According to hybrid DFT (HSE06), PdTe2 [P-3m1] (+2% uniaxial strain along [11-20]) has an average DOS within approximately ±0.2 eV of the Fermi level of 0.387 states/eV per atom, a Fermi velocity averaged over the Fermi surface of 6.937 10⁵ m/s, an elastic strain energy of 2.817 meV atom⁻¹ and a uniaxial normal stress (compression negative) of 1.873 GPa.